Calculated properties

hydroxylated (101) face of α-cristobalite (SiO2) bearing 4.9 Q³ silanols per nm², etch step (*O)SiF3 + HBr(g) → *OH + SiBrF3(g) (HBr breaking the last Si-O back bond; once the site has reacted with 2 HF), A_cell = 1.63 nm² by transition-state theory on HSE06-D3(BJ)//r²SCAN+rVV10 with a CCSD(T) cluster correction (remark: r2SCAN+rVV10 missed its lab check on barriers; a higher saddle may lie on the way; the saddle covers only a later part of the step) => log₁₀[k(25 °C)/s⁻¹] for reaction from the adsorbed complex -10.5